Simulation summary

- AuInNi<sub>2</sub> in P4/mmm: r²SCAN+rVV10 (remark: doubtful: the average over energy may be far from the value at the Fermi level itself, and can even change the other way) D(E) averaged from about 0.4 eV below to about 0.4 eV above E<sub>F</sub> 0.542 states/eV per atom
- PtTe, thin (101)-oriented layer, approximately 14 Å thick: BEEF-vdW calculated E<sub>g</sub> 0.00 eV
- Au<sub>3</sub>CaY<sub>2</sub> in P4/mmm, (110)-oriented surface, thickness t = 10.1 Å: HSE12s+SOC (remark: doubtful: it includes the strain energy of another functional's geometry) surface energy σ 0.91 J/m²
- AlLaLu<sub>2</sub>O<sub>6</sub> in Pmn2<sub>1</sub>, (110)-oriented surface, thickness t = 9.3 Å: mBEEF (remark: doubtful: it includes the strain energy of another functional's geometry) surface energy σ 0.61 J/m²
- MgGaAlSe3Te in P1: HSE06 calculated E<sub>g</sub> 2.80 eV
- BiSb3Se6 in Cm, Cd substituting for Sb (site 3 of 3), 1 in 9: rev-vdW-DF2 calculated ε(lowest unoccupied) − ε(highest occupied) 0.000 eV
- AlCNb<sub>2</sub> MAX phase in P6<sub>3</sub>/mmc, germanium at the niobium position, substitution level 1/16: PBEsol D(E) averaged from about 0.4 eV below to about 0.4 eV above E<sub>F</sub> 0.398 states/eV per atom
- In5GaSe3S3 in Cm, sheet, 1 layer: rVV10 cleavage energy E<sub>cl</sub> 0.32 J/m²